Calculated properties

crystal & symmetry & system & theory & remark & result & measured \\
\hline
hexagonal Ni$_6$In$_2$SnSb & P$\bar{6}$m2 & - & r²SCAN & - & mean density of states in a window of roughly ±0.2 eV centred on E$_F$ 0.569 states/eV per atom & - \\
rhombohedral VMn$_3$Te$_8$ & R$\bar{3}$m & - & HSE06 & - & net magnetic moment μ 0.9 μB per atom & - \\
2H-CuAlO2 & P63/mmc & +0.5% biaxial strain in the (10-10) plane & HSE06 & - & calculated minimum direct energy gap 3.975 eV; elastic strain energy 0.669 meV atom⁻¹; mean in-plane stress σ$_∥$ (positive = tensile) 2.327 GPa & - \\
orthorhombic Sr$_4$AuZn$_3$ & Pmm2 & - & r²SCAN & - & a 4.574 Å; unit-cell parameter b 4.579 Å; c-axis lattice parameter 11.78 Å; calculated density 5.006 g/cm3; avg. NN distance r$_{NN}$ 2.973 Å & - \\
Ti5Mo4Al & P4/mmm & - & EAM (force field) & - & elastic stiffness constant C$_{44}$ 85.52 GPa; Hill-averaged Poisson ratio 0.304; polycrystalline longitudinal elastic wave velocity v$_l$ 6.006 km s⁻¹; speed of sound (shear waves, polycrystal) 3.185 km s⁻¹; elastic Debye temperature θ$_D$ 414.8 K & - \\
orthorhombic In$_4$NAs$_3$ & Pmm2 & - & PBEsol & - & mean density of states in a window of roughly ±0.2 eV centred on E$_F$ 0.052 states/eV per atom & - \\
cubic Laves phase YNi$_2$ & - & - & AM05 & - & mean density of states in a window of roughly ±0.2 eV centred on E$_F$ 0.493 states/eV per atom & - \\
tetragonal BaMn$_2$Pb$_2$ & I4/mmm & - & PBEsol & - & net magnetic moment μ 0.0 μB per atom & - \\
trigonal Cd$_2$Zn$_4$S$_5$Te & P3 & - & PBEsol & - & formation enthalpy -0.7 eV per atom & - \\
tetragonal Mo$_8$Cr & I4/mmm & - & HSE06 & - & calculated band gap 0.0 eV & - \\
monoclinic ScTaCoSi$_2$ & C2/m & at a pressure of 8 GPa & BEEF-vdW & - & calculated band gap 0.0 eV & - \\
ZrTa3C4 & C2/m & - & r²SCAN & - & distance from zirconium to the closest atom in its first coordination shell 2.304 Å; distance from zirconium to the furthest atom in its first coordination sphere 2.308 Å & - \\
orthorhombic Cu$_2$GeS$_2$Te & Imm2 & - & PBEsol & - & bulk modulus K 75 GPa & - \\
tetragonal Ta$_5$Mn$_3$ & P4/mmm & ε = +2.25% along [001], all other strain components zero & MACE-MPA-0 (machine-learned potential) & - & elastic strain energy 8.630 meV atom⁻¹; uniaxial stress (tension positive) 7.713 GPa & - \\
trigonal NbGe$_7$C$_8$ & P3m1 & - & PBEsol & - & reflectivity at 589 nm 30.25 %; n(589 nm) 3.415; k at 589 nm 0.307; n(193 nm) 2.989; k at 193 nm 2.833 & - \\
trigonal NbPtS$_3$Se & P3m1 & - & r²SCAN+rVV10 & - & average volume per atom 20 Å³ per atom & - \\
rhombohedral Ni$_2$CuAl$_4$ & R$\bar{3}$m & - & MACE-MPA-0 (machine-learned potential) & - & average volume per atom 15 Å³ per atom & - \\
Ti4Cu3 & I4/mmm & - & PET-OMAD-S (machine-learned potential) & - & average volume per atom 14 Å³ per atom & - \\
orthorhombic Mn$_2$Co$_2$Ni$_3$ & Cmmm & - & PBEsol & not the ground state & net magnetic moment μ 1.1 μB per atom & - \\
trigonal MoRu$_6$Co$_3$ & P3m1 & (10$\bar{1}$0) biaxial strain, ε = +2% & SevenNet-l3i5 (machine-learned potential) & - & elastic strain energy 10.44 meV atom⁻¹; mean in-plane stress σ$_∥$ (positive = tensile) 6.115 GPa & - \\
wurtzite CdSe & P63mc & +2.4% uniaxial strain along [1-100], other dimensions held & mBJ & - & electron effective mass m* 0.17 m₀ & unstrained CdSe (wurtzite, P63mc): electron mass 0.13 m_e (300 K) \\
cubic LiHfRhPb & F$\bar{4}$3m & - & rVV10 & - & formation enthalpy -0.4 eV per atom & - \\
rhombohedral NiGeO$_3$ & R$\bar{3}$ & R$\bar{3}$ atomic arrangement with 25% mixed pairs & HSE06 & - & net magnetic moment μ 0.4 μB per atom & - \\
monoclinic LiVBr$_4$ & P2/m & all spins aligned parallel & r²SCAN+rVV10 & - & largest on-site spin moment 1.831 μB & - \\
monoclinic Ti$_2$WCo$_3$AlGe$_2$ & Pm & - & r²SCAN & doubtful & average volume per atom 13 Å³ per atom & - \\
monoclinic As$_2$SSe$_2$ & C2/m & at a pressure of 0.5 GPa & HSE06+D3(BJ) & - & electron effective mass m* 0.17 m₀ & - \\
monoclinic CsRb$_3$Zn$_2$Sn$_2$ & Pm & - & PET-OMAD-S (machine-learned potential) & - & formation enthalpy -0.1 eV per atom & - \\
tetragonal Co$_4$InSn$_2$Sb & I4/mmm & fixed Ag$_4$InSn$_2$Sb cell & LDA & - & mean density of states in a window of roughly ±0.2 eV centred on E$_F$ 2.145 states/eV per atom; DOS spin polarization near E$_F$ -63.20 %; largest on-site spin moment 1.132 μB & - \\
NaCNS & Pbcm & - & PBEsol & - & calculated density 1.925 g/cm3; avg. NN distance r$_{NN}$ 1.627 Å; a 7.409 Å; unit-cell parameter b 5.648 Å; c-axis lattice parameter 6.684 Å; mean distance between the sodium site and the 4 closest atoms 2.585 Å & NaCNS (Pnma): density 1.7 g/cm³ \\
Li3NpSe4 & Fmmm & - & r²SCAN & - & average volume per atom 22 Å³ per atom & - \\
tetragonal Hg$_2$PbSiAs$_4$ & I$\bar{4}$2m & - & PBEsol & - & mean density of states in a window of roughly ±0.2 eV centred on E$_F$ 0.226 states/eV per atom & - \\
monoclinic Ir$_2$SnPb$_7$ & Cm & - & r²SCAN & - & distance from tin to the closest atom in its first coordination shell 2.715 Å; distance from tin to the furthest atom in its first coordination sphere 2.715 Å & - \\